Calculated properties

Within ωB97M-V/C-PCM//B3LYP-D4, the reaction of the HF2⁻ anion with Sn(OH)3–OSn(OH)3 (model compound for SnO2) that cleaves the Sn–O linkage in water (no further explicit waters, etchant at 1 mol/L, a path on which the metal first binds the new group) (remark: this method missed its lab check; the metal has fewer neighbors than in many solids, so may react far more easily than its film; the metal may hold too few waters; with so few waters the separated reactants lie too high, so the etchant seems too reactive; ωB97M-V's barriers on metals are below measured ones; forms with a further bridge, which can be much lower, were left out) is found to have a Gibbs free energy of activation ΔG‡ at 25 °C for the greatest climb from the reactants or any previously reached minimum (whether or not on the path) of 117.7 kJ/mol and a log10 of the reaction rate per bond in 1/s from the Eyring equation at 25 °C with 1 M etchant of -7.8.
the isolated neutral Si–Ag diatomic system (lowest unrestricted SCF solution located) was studied in scalar-relativistic r2SCAN, where its spin-squared expectation value ⟨S²⟩ at 0.2 Å equals 0.75, its spin-squared expectation value ⟨S²⟩ at 0.25 Å equals 0.75, its spin-squared expectation value ⟨S²⟩ at 0.3 Å equals 0.75, its spin-squared expectation value ⟨S²⟩ at 0.35 Å equals 0.76, its spin-squared expectation value ⟨S²⟩ at 0.4 Å equals 0.76 and its spin-squared expectation value ⟨S²⟩ at 0.45 Å equals 0.76.
Within r2SCAN+rVV10, polar orthorhombic (Pca21) HfO2 with Ba on 3.12% of the cation sites and compensating vacancies on 1.56% of the O sites ((111) film at +2% biaxial strain, one quasi-random Hf31BaO63 cell, uniform polarization reversal through the tetragonal structure) (remark: the tetragonal structure is no minimum here, so the path may pass by others) is found to have an average displacement of the anions with respect to the cations of 0.478 angstrom and a path-averaged Z* per anion of -1.94 e.
Cl_S in 2H-moly disulfide (space group P63/mmc, no. 194) was studied in r2SCAN+rVV10 with HSE06 band edges (remark: this method missed its lab check), where its highest stable charge state equals 1 e.
Within HSE06 on r2SCAN+rVV10 geometries, a 6-layer stack of WS2 in AbA BcB CaC AbA BcB CaC stacking (sites lettered from the bottom, anions in capitals) (remark: not checked against measurements) is found to have a calculated energy gap of 1.56 eV.
the electrode reaction [MnF2(H2O)4]⁺ + e⁻ = [MnF2(H2O)4] in aqueous solution was studied in PBE0-D3(BJ)/SMD//B3LYP-D4 with 12 explicit outer waters (remark: the method's mean absolute error on like measurements is 0.19 V), where its standard redox potential (vs. SHE) equals 1.05 V.
a (111) superlattice composed of the perovskites SrTiO3 and CaTiO3 (1 and 3 cation planes in turn, stress-free, space group P21, pseudocubic axes a ≤ b ≤ c, single domain at 0 K and fixed strain) was studied in LDA (remark: the same calculation in r2SCAN+rVV10 missed its lab check; functionals disagree on how polar it is; the cell is polar, so this may be a frozen ferroelectric's response; omits the quantum motion that keeps real SrTiO3 non-polar), where its orientationally averaged static dielectric constant equals 198, its zero-frequency relative permittivity along the layer normal equals 206, its static relative permittivity along the a axis equals 193, its total (electronic + ionic) dielectric constant along b equals 201 and its static dielectric tensor component εcc equals 201.
Within HSE06, polar orthorhombic (Pca21) HfO2 with Zr on 25% of the cation sites, with the dopants filling adjacent cation planes in turn, normal to the polar phase's c axis (stress-free, Hf24Zr8O64 cell, single domain, axis 1 the long one and 3 along the polarization as counted from fluorite) (remark: not checked against measurements) is found to have a piezoelectric tensor component d33 of -1.7 pm/V, a piezoelectric tensor component d31 of -3.8 pm/V, a piezoelectric tensor component d32 of -1.7 pm/V, a piezoelectric tensor component d15 of -3.4 pm/V, a piezoelectric tensor component d24 of 5.8 pm/V and an effective thin-film piezoelectric constant d33,f, clamped in plane, along c of -3.21 pm/V.
Within transition-state theory on ωB97M-V//PBE0-D3(BJ), the gas-phase reaction SiH3(NMe2) + H2O → SiH3(OH) + HNMe2 (remark: not checked against measurements; the barrier from the reactants' complex may be much higher) is found to have a lg(k′/s⁻¹) at 200 °C and 100 Pa coreactant partial pressure, pseudo-first-order of -5.2, a lg(k′/s⁻¹) at 300 °C and 100 Pa coreactant partial pressure, pseudo-first-order of -3.9 and a lg(k′/s⁻¹) at 400 °C and 100 Pa coreactant partial pressure, pseudo-first-order of -3.0.
Within rev-vdW-DF2, distorted cubic TaN(100), bare, with adsorbed Cr(CO)6 (coverage 0.65 × 10¹⁴ cm⁻², molecular state) (remark: the same calculation in r2SCAN+rVV10 missed its lab check; the thin slab distorts; the surface is metastable, as it has a lower form; at best metastable, as a reacted form is lower in r2SCAN+rVV10) is found to have an electronic adsorption energy ΔE_ads, exothermic negative of -2.32 eV.
Within r2SCAN, polar orthorhombic (Pca21) Hf0.5Zr0.5O2 with Ti on 6.25% of the cation sites (stress-free, one quasi-random Hf15Zr15Ti2O64 cell, single domain, axis 1 the long one and 3 along the polarization as counted from fluorite) (remark: not checked against measurements) is found to have a piezoelectric coefficient e33 of -1.84 C/m2, a piezoelectric coefficient e31 of -3.09 C/m2, a piezoelectric coefficient e32 of -2.24 C/m2, a piezoelectric coefficient e15 of -0.56 C/m2 and a piezoelectric coefficient e24 of 0.61 C/m2.
Within HSE06 on r2SCAN geometries, an O atom (bonded to 2 In and 1 Ga; 2.81 Å from the defect) at interstitial H (charge +1; as a hydroxyl; nearest metals Ga at 2.4 Å, Ga at 2.5 Å, In at 2.5 Å, In at 2.6 Å and Ga at 3.1 Å) in a-In-Ga-O (cation ratio In:Ga = 1:1) (remark: such values missed their lab check; a learned potential made the glass) is found to have a ¹⁷O QCC (C_Q) of 4.77 MHz.
B_i in WSi2 (tungsten silicide) (space group I4/mmm, no. 139) was studied in r2SCAN (remark: not checked against measurements; may not be converged with the cell's size), where its formation energy relative to the most stable B site in the extreme W-rich limit, where a native defect has zero formation energy equals 2.94 eV, its formation energy relative to the most stable B site in the extreme Si-rich limit, where a native defect has zero formation energy equals 0.36 eV and its relative formation energy of B (most stable site = 0) at chemical potentials midway between the two limits equals 1.56 eV.
Within rev-vdW-DF2, AlH3(N(CH3)3) adsorbed on Mo(110) (remark: this method missed its lab check on binding energies; some starts fell apart, so it may be short-lived) is found to have a harmonic Gibbs free energy of adsorption at 10 Pa and 200 °C of -2.21 eV, a harmonic Gibbs free energy of adsorption at 10 Pa and 300 °C of -1.94 eV and a harmonic Gibbs free energy of adsorption at 10 Pa and 400 °C of -1.67 eV.
Within r2SCAN+rVV10, Si(100)-(2×1) slab, one OH plus one H per dimer, every OH on the same row side, after Cl substitution of 0.8 OH per square nanometre (surface area of 1.18 nm² per cell) (remark: from a provisional projection) is found to have an arithmetic mean of the Cl-Si ICOHP over added Cl atoms bonded to 1 Si of -6.73 eV and an ICOBI_avg (Cl–Si) for added Cl with 1 Cl–Si bonds of 0.85.
the reactant complex of the gas-phase ligand exchange MoO2F2 + SiH3N(CH3)2 → MoO2(N(CH3)2)F + SiH3F (spin multiplicity 1) was studied in PBE0-D3(BJ)//ωB97X-D3(BJ) (remark: not checked against measurements), where its ΔH(298 K) relative to separated reactants equals -78.7 kJ/mol.
Within rev-vdW-DF2, the band of the Si-O stretch of O bonded to Hf and Si (mixed with the bend of OH bonded to Hf and Si; motion of the slab's own bonds; the lower in wavenumber of 2 such; one mode per cell) at the reacting site before the step O-H* + (O)2HfCl2* → (O)3HfCl* + HCl (earlier: HfCl4 binds at O-H and loses Cl as HCl, then the grafted group loses Cl as HCl to another O-H) on amorphous SiO2 with a surface OH density of 4.1 nm⁻² (in-plane cell area of 1.5 nm²) (remark: not checked against measurements; one small patch, and a learned potential made the glass) is found to have an integrated IR absorption intensity per cell, polarised along the surface normal of 12 km/mol.
A Cl atom (bonded to Ta, and to Zn of the surface) of intact adsorbed TaCl5 on bare amorphous InGaZnO4 (coverage 0.86 per nm²) was studied in r2SCAN ΔSCF on r2SCAN+rVV10 geometries (remark: not checked against measurements; one small patch, and a learned potential made the glass; partly dissociated, with a bond stretched by over 18%; a bond of the surface opens), where its ΔEb(Cl 2p3/2) relative to the Ta-bound Cl site in an isolated TaCl5 molecule (2.27 Å from its non-H neighbor) equals -1.22 eV, its initial-state part of the Cl 2p3/2 shift (relative to Cl bonded to Ta in gaseous TaCl5, 2.27 Å from its heavy neighbour) equals -0.17 eV and its final-state (screening) part of the Cl 2p3/2 shift (relative to Cl bonded to Ta in gaseous TaCl5, 2.27 Å from its heavy neighbour) equals -1.05 eV.
Within r2SCAN+rVV10, a surface Ti atom (bonded to 5 N, and to O and Mo of the adsorbate; 0.1 Å above the adsorbate-free surface's top heavy atom) beside the adsorbed product of the step MoO2Cl2 → MoO2Cl* + Cl* on pristine TiN(100) (surface coverage 0.86 nm⁻²) (remark: the product may have lower forms) is found to have a d_min(Ti–N) of 2.11 angstrom, a longest Ti-N bond distance of 2.25 angstrom, a Ti(surface)-O(adsorbate) bond distance of 2.01 angstrom and a Ti(surface)-Mo(adsorbate) bond distance of 2.45 angstrom.
Within PBEsol, diffusion of the Co self-interstitial along the Σ3 (112)[1-10] symmetric tilt grain boundary in fluorite CoSi2 (remark: not checked against measurements; not relaxed in its magnetic state) is found to have a migration energy along [1-10] of 1.72 eV.
the second intermediate in Y–O bond cleavage of YCl2(H2O)-OY(OH)2(H2O) (Y2O3 cluster model) by HF in water (3 further explicit waters, etchant at 1 mol/L, a path on which the metal first binds the new group; at this point: with the bond whole and a new group other than water on the metal) was studied in B3LYP-D4/C-PCM, where its Y–O distance to the leaving group equals 2.583 angstrom, its Y–F bond distance (new bond) equals 2.159 angstrom and its ∠(new bond, bond to LG) equals 76 degrees.
Ru_Sn in rutile tin(IV) oxide (space group P42/mnm, no. 136) was studied in HSE06, where its free-to-bound emission linewidth at room temperature (electron capture in charge state +1) equals 0.56 eV.
the gas-phase formation of Zn(SiH3)(CH3) and SiH3CH3 from Zn(CH3)2 and Si2H6 by silylation was studied in r2SCAN-D4//ωB97X-D3(BJ) (remark: not checked against measurements), where its singlet TS enthalpy relative to isolated reactants (T = 298 K) equals 130.8 kJ/mol.
Within r2SCAN + a Boltzmann size-effect model, bcc elemental lithium ((001) surface orientation, in-plane transport direction orthogonal to [100], no grain boundaries, purely diffuse surface scattering) is found to have a ρ_film (5 nm, 295 K) of 17.2 micro-ohm cm, a ρ_film (10 nm, 295 K) of 13.3 micro-ohm cm and a ρ_film (20 nm, 295 K) of 11.5 micro-ohm cm.